First-principles data

crystal  symmetry  system  theory  remark  k_L (300 K, defect conc. 1e17 cm⁻³) [W/m·K]  phonon thermal conductivity at 300 K and a defect density of 1 × 10¹⁸ cm⁻³ [W/m·K]  phonon thermal conductivity at 300 K and a defect density of 1 × 10¹⁹ cm⁻³ [W/m·K]  lattice thermal conductivity κ_L (300 K, 1e20 defects/cm³) [W/m·K]
3C-SiC  F-43m  Ba on C's site, charge +4, no free-carrier scattering  r²SCAN + T-matrix and Boltzmann transport  this method missed its lab check on dopants that give free carriers; the defect's scattering is probably a little low  501  480  371  151